{"compound": "thermal ALD of CuAl2 on Al-terminated θ-CuAl2(001) from [Cu(Me-amd)]2, then AlH(CH3)2", "system": "doses: 10 Pa for 2 s then 100 Pa for 10 s, with 5 s purges, Me-amd: N,N'-dimethylacetamidinate", "method": "a mean-field microkinetic model on rev-vdW-DF2 (worse than guessing on published processes)", "remark": "this model missed its lab check; growth from the precursor alone may be false; the precursor already loosens a ligand as it lands; the model has no sink for the precursor's carbon, so any that stays limits growth; saturation is unsure, as dense layers rebuild the surface; growth, off the film's composition, with solid AlN favoured; the co-reactant alone keeps depositing its own metal", "net Al GPC at 100 °C [atoms/nm²]": 13, "net Cu GPC at 100 °C [atoms/nm²]": 2.2}
{"compound": "thermal ALD of RuAl on Al-terminated RuAl(100) from Ru(chd)(CO)3, then AlCl3, then H2", "system": "doses: 10 Pa for 2 s then 100 Pa for 10 s then 100 Pa for 10 s, with 5 s purges, chd: 1,3-cyclohexadiene", "method": "a mean-field microkinetic model on r2SCAN+rVV10//rev-vdW-DF2 (worse than guessing on published processes)", "remark": "this model missed its lab check; growth from the precursor alone may be false; the model has no sink for the precursor's carbon, so any that stays limits growth; no growth of RuAl, with solid Al2O3 favoured; that may be false, as this functional puts deposition too far uphill; not yet steady", "net Al GPC at 400 °C [atoms/nm²]": 0.023, "net Ru GPC at 400 °C [atoms/nm²]": 0.0088}
{"compound": "Rh(CH2CHCH2)3/purge/AlH3(N(CH3)3)/purge sequence for thermal RhAl ALD on Al/Rh-terminated RhAl(110)", "system": "doses: 10 Pa for 2 s then 100 Pa for 10 s, with 5 s purges", "method": "a mean-field microkinetic model on optB88-vdW//rev-vdW-DF2 (worse than guessing on published processes)", "remark": "this model missed its lab check; the model has no sink for the precursor's carbon, so any that stays limits growth; the cycles deposit an excess of the co-reactant's metal, with solid C favoured; the co-reactant alone keeps depositing its own metal", "net Al GPC at 100 °C [atoms/nm²]": 120, "net Rh GPC at 100 °C [atoms/nm²]": 0.0076, "net Al GPC at 200 °C [atoms/nm²]": 65000, "net Rh GPC at 200 °C [atoms/nm²]": 0.016, "net Al GPC at 300 °C [atoms/nm²]": 3.9e+06, "net Rh GPC at 300 °C [atoms/nm²]": 0.011}
{"compound": "NiAl grown by thermal ALD on Al/Ni-terminated NiAl(110) with sequential pulses of Ni(Me-AMD)2, AlCl3 and finally H2", "system": "doses: 10 Pa for 2 s then 100 Pa for 10 s then 100 Pa for 10 s, with 5 s purges, Me-amd: N,N'-dimethylacetamidinate", "method": "a mean-field microkinetic model on r2SCAN+rVV10//rev-vdW-DF2 (worse than guessing on published processes)", "remark": "this model missed its lab check; growth from the precursor alone may be false; the precursor already loosens a ligand as it lands; the model has no sink for the precursor's carbon, so any that stays limits growth; self-limited growth, off the film's composition, with solid C favoured; not yet steady; may be a numerical spike", "net Al GPC at 100 °C [atoms/nm²]": 0.00, "net Ni GPC at 100 °C [atoms/nm²]": 0.28}
{"compound": "thermal ALD of IrAl on Al/Ir-terminated IrAl(110) from Ir(EtCp)(cod), then AlCl3, then H2", "system": "doses: 10 Pa for 2 s then 100 Pa for 10 s then 100 Pa for 10 s, with 5 s purges, cod: 1,5-cyclooctadiene", "method": "a mean-field microkinetic model on r2SCAN+rVV10//rev-vdW-DF2 (worse than guessing on published processes)", "remark": "this model missed its lab check; the model has no sink for the precursor's carbon, so any that stays limits growth; no growth of IrAl; that may be false, as this functional puts deposition too far uphill", "net Al GPC at 100 °C [atoms/nm²]": 0.00, "net Ir GPC at 100 °C [atoms/nm²]": 0.00}